DFT results

formula & space group & method & result \\
\hline
OsBr₅Cl & P-1 & r2SCAN+rVV10 & dNN(Os–Cl) 2.28 Å; dNN(Os–Br) 2.44 Å; nearest-neighbour Br–Br distance 2.58 Å \\
Li₄CaB₁₀O₂₀H₄ & Pnc2 & DFT-r2SCAN & dNN(H–O) 0.96 Å; dNN(B–O) 1.35 Å; dNN(Li–O) 1.93 Å; dNN(Ca–O) 2.38 Å \\
LaTl₃Br₆ & P2₁/c & r2SCAN+rVV10 & dNN(La–Br) 2.93 Å; dNN(Tl–Br) 3.22 Å \\
NpBa₃NaO₆ & R-3c & r2SCAN+U & dNN(Np–O) 2.16 Å; dNN(Na–O) 2.51 Å; dNN(Ba–O) 2.64 Å \\